{"compound": "the reaction CH3C(CH2)CH2* → tmm* + H* on Al-terminated Ni2Al3(10-11)", "system": "tmm: trimethylenemethane", "method": "harmonic transition-state theory on optB88-vdW//rev-vdW-DF2", "remark": "the same calculation in rev-vdW-DF2 missed its lab check on barriers", "200 °C forward rate constant, log10(k/s⁻¹)": 4.8, "300 °C forward rate constant, log10(k/s⁻¹)": 6.3, "400 °C forward rate constant, log10(k/s⁻¹)": 7.3, "common logarithm of the rate constant of the back reaction in s⁻¹ per site, at 300 °C and unit coverages": 0.8}
{"compound": "(CH3)2NNH2* → N(CH3)2* + NH2* on CH3-precovered Ru(0001) (5.9 CH3/nm²)", "system": "supercell area of 1.02 nm²", "method": "harmonic transition-state theory on optB88-vdW//rev-vdW-DF2", "remark": "the same calculation in rev-vdW-DF2 missed its lab check on clean surfaces' barriers; may be too fast, as any rise to the separated fragments isn't counted", "200 °C forward rate constant, log10(k/s⁻¹)": 8.1, "300 °C forward rate constant, log10(k/s⁻¹)": 8.8, "400 °C forward rate constant, log10(k/s⁻¹)": 9.3}
{"compound": "reaction Ni(CH2CHCH2)(Cp)* → Ni(Cp)* + CH2CHCH2* on Ni/Si-terminated NiSi(111) precovered with 7.8 Ni per nm²", "system": "supercell area of 1.16 nm²", "method": "harmonic transition-state theory on r2SCAN+rVV10//rev-vdW-DF2", "remark": "the same calculation in rev-vdW-DF2 missed its lab check on clean surfaces' barriers; an adsorbed state may be short-lived; the barrier may be far too high, as the top wasn't joined to the reactant; a lower path, on which other bonds change too, may exist; no saddle, as the path falls straight to the products; may be too fast, as any rise to the separated fragments isn't counted", "200 °C forward rate constant, log10(k/s⁻¹)": 7.0, "300 °C forward rate constant, log10(k/s⁻¹)": 8.0, "400 °C forward rate constant, log10(k/s⁻¹)": 8.7}
{"compound": "reaction Ir(C2H4)2(acac)* → Ir(C2H4)2* + acac* on Ir(111) precovered with 2.5 acac per nm²", "system": "1.61 nm² cell, acac: acetylacetonate", "method": "harmonic transition-state theory on r2SCAN+rVV10//rev-vdW-DF2", "remark": "the same calculation in rev-vdW-DF2 missed its lab check on clean surfaces' barriers; the barrier may be far too high, as the path may not begin at the reactant's lowest pose; may be too fast, as any rise to the separated fragments isn't counted", "200 °C forward rate constant, log10(k/s⁻¹)": -1.9, "300 °C forward rate constant, log10(k/s⁻¹)": 0.0, "400 °C forward rate constant, log10(k/s⁻¹)": 1.4, "log10 of the reactive uptake coefficient at 300 °C, excluding site blocking by the layer": -9.1}
{"compound": "formation of CHOH* and O* from HCOOH* on the Rh(111) slab with Cp preadsorbed at a surface density of 1.9 nm⁻²", "system": "supercell area of 1.57 nm²", "method": "harmonic transition-state theory on r2SCAN+rVV10//rev-vdW-DF2", "remark": "the same calculation in rev-vdW-DF2 missed its lab check on clean surfaces' barriers; an adsorbed state may be short-lived; the slab's lower magnetic state isn't used", "200 °C forward rate constant, log10(k/s⁻¹)": 2.6, "300 °C forward rate constant, log10(k/s⁻¹)": 4.3, "400 °C forward rate constant, log10(k/s⁻¹)": 5.4}
{"compound": "SiH2I2* → SiHI2* + H* on the Si-terminated tetragonal MoSi2(112) surface with 1.8 C6H6/nm² preadsorbed", "system": "supercell area of 1.65 nm²", "method": "harmonic transition-state theory on optB88-vdW//rev-vdW-DF2", "remark": "the same calculation in rev-vdW-DF2 missed its lab check on clean surfaces' barriers", "200 °C forward rate constant, log10(k/s⁻¹)": 8.9, "300 °C forward rate constant, log10(k/s⁻¹)": 9.4, "400 °C forward rate constant, log10(k/s⁻¹)": 9.9, "log10 of the reactive uptake coefficient at 300 °C, excluding site blocking by the layer": -0.4}
{"compound": "the reaction Cu(dmap)* + H* → Cu* + Hdmap* on Al/Cu-terminated η2-CuAl(001) (axes b < c < a)", "system": "Hdmap: 1-dimethylamino-2-propanol, dmap: 1-dimethylamino-2-propoxide", "method": "harmonic transition-state theory on RPBE//rev-vdW-DF2", "remark": "the saddle is only one stage's, and another may be higher; DFT didn't follow the whole path", "log10 of the forward reaction rate per site in s⁻¹ at unit coverages and 200 °C": -9.6, "log10 of the forward reaction rate per site in s⁻¹ at unit coverages and 300 °C": -5.7, "log10 of the forward reaction rate per site in s⁻¹ at unit coverages and 400 °C": -2.9, "common logarithm of the rate constant of the back reaction in s⁻¹ per site, at 300 °C and unit coverages": 6.2}
{"compound": "reaction Zr(MeCp)2(CH3)* → Zr(MeCp)2* + CH3* on Si-terminated ZrSi2(021) (axes c < a < b)", "method": "harmonic transition-state theory on RPBE//rev-vdW-DF2", "remark": "the barrier may be too low, as DFT didn't follow the whole path", "200 °C forward rate constant, log10(k/s⁻¹)": 8.7, "300 °C forward rate constant, log10(k/s⁻¹)": 9.5, "400 °C forward rate constant, log10(k/s⁻¹)": 10.1, "common logarithm of the rate constant of the back reaction in s⁻¹ per site, at 300 °C and unit coverages": -2.1}
{"compound": "the reaction SiCl3OC(CH3)(CHC(CH3)(O))* → acac* + SiCl3* on Sc/Si-terminated ScSi(010) (axes c < a < b)", "system": "acac: acetylacetonate", "method": "harmonic transition-state theory on optB88-vdW//rev-vdW-DF2", "remark": "the same calculation in rev-vdW-DF2 missed its lab check on barriers; a lower, chelated state may have been missed; the path may rise further; it probably has a faster way to split; only an estimate, as no saddle converged", "200 °C forward rate constant, log10(k/s⁻¹)": 11.5, "300 °C forward rate constant, log10(k/s⁻¹)": 11.7, "400 °C forward rate constant, log10(k/s⁻¹)": 11.7}
{"compound": "surface reaction Co(CH2CHCH2)(CO)3(ads) → Co(CH2CHCH)(CO)3(ads) + H(ads) on Co/Si-terminated CoSi(100) initially covered with N(CH3)2 at 2.6 per nm²", "system": "supercell area of 1.56 nm²", "method": "harmonic transition-state theory on rev-vdW-DF2", "remark": "this method missed its lab check on clean surfaces' barriers; an adsorbed state may be short-lived; may be too fast, as any rise to the separated fragments isn't counted", "200 °C forward rate constant, log10(k/s⁻¹)": 11.0, "300 °C forward rate constant, log10(k/s⁻¹)": 11.4, "400 °C forward rate constant, log10(k/s⁻¹)": 11.7}
{"compound": "SiCl2F(a) → SiCl2(a) + F(a) on Ti5Si3(0001)-Si/Ti", "method": "harmonic transition-state theory on RPBE//rev-vdW-DF2", "remark": "the program warned about an electronic state; the barrier may be too low, as DFT didn't follow the whole path", "200 °C forward rate constant, log10(k/s⁻¹)": 6.8, "300 °C forward rate constant, log10(k/s⁻¹)": 7.9, "400 °C forward rate constant, log10(k/s⁻¹)": 8.6, "common logarithm of the rate constant of the back reaction in s⁻¹ per site, at 300 °C and unit coverages": 0.2}
{"compound": "reaction Mo((CH3)3CN)2Cl* + Al(CH3)3Cl* → Mo((CH3)3CN)2(CH3)Cl* + Al(CH3)2Cl* on Mo(110)", "method": "harmonic transition-state theory on optB88-vdW//rev-vdW-DF2", "remark": "the same calculation in rev-vdW-DF2 missed its lab check on barriers; a pose with a barely broken bond is lower; the path may rise further; a lower minimum lies just before the saddle; only an estimate, as no saddle converged; further bonds break past the saddle", "log10 of the forward reaction rate per site in s⁻¹ at unit coverages and 200 °C": 5.8, "log10 of the forward reaction rate per site in s⁻¹ at unit coverages and 300 °C": 6.5, "log10 of the forward reaction rate per site in s⁻¹ at unit coverages and 400 °C": 7.1}
{"compound": "SiH3–Cl bond-breaking step SiH3Cl* → SiH3* + Cl* on Si-terminated CoSi2(111) with 1.3 iPr-amd nm⁻² preadsorbed", "system": "1.49 nm² cell, iPr-amd: N,N'-diisopropylacetamidinate", "method": "harmonic transition-state theory on rev-vdW-DF2", "remark": "this method missed its lab check on clean surfaces' barriers", "200 °C forward rate constant, log10(k/s⁻¹)": 3.5, "300 °C forward rate constant, log10(k/s⁻¹)": 4.9, "400 °C forward rate constant, log10(k/s⁻¹)": 6.0, "common logarithm of the rate constant of the back reaction in s⁻¹ per site, at 300 °C and unit coverages": -0.7, "log10 of the reactive uptake coefficient at 300 °C, excluding site blocking by the layer": -7.6}
{"compound": "Al(CH3)2* + RuF5* -> Al(CH3)2F* + RuF4* on Al/Ru-terminated RuAl (110)", "method": "harmonic transition-state theory on rev-vdW-DF2", "remark": "this method missed its lab check on barriers", "log10 of the forward reaction rate per site in s⁻¹ at unit coverages and 200 °C": 9.8, "log10 of the forward reaction rate per site in s⁻¹ at unit coverages and 300 °C": 10.2, "log10 of the forward reaction rate per site in s⁻¹ at unit coverages and 400 °C": 10.5, "common logarithm of the rate constant of the back reaction in s⁻¹ per site, at 300 °C and unit coverages": -2.9}
{"compound": "the reaction Al(C2H5)* → Al* + C2H5* on Al-terminated D023-ZrAl3(110)", "method": "harmonic transition-state theory on RPBE//rev-vdW-DF2", "200 °C forward rate constant, log10(k/s⁻¹)": 3.2, "300 °C forward rate constant, log10(k/s⁻¹)": 4.8, "400 °C forward rate constant, log10(k/s⁻¹)": 6.0, "common logarithm of the rate constant of the back reaction in s⁻¹ per site, at 300 °C and unit coverages": 6.2}
{"compound": "the reaction Sc(MeCp)3* → Sc(MeCp)2* + (MeCp)* on Al/Sc-terminated Al3Sc(111) precovered with 2.0 (MeCp) per nm²", "system": "2.03 nm² cell", "method": "harmonic transition-state theory on optB88-vdW//rev-vdW-DF2", "remark": "the same calculation in rev-vdW-DF2 missed its lab check on clean surfaces' barriers; the surface itself rearranges; the barrier may be too high, as the path starts above the reactants' lowest state; the layer rearranges into a higher form than its reference, and a lower one may exist; no saddle, and the path may rise further; may be too fast, as any rise to the separated fragments isn't counted", "200 °C forward rate constant, log10(k/s⁻¹)": 7.2, "300 °C forward rate constant, log10(k/s⁻¹)": 8.0, "400 °C forward rate constant, log10(k/s⁻¹)": 8.6}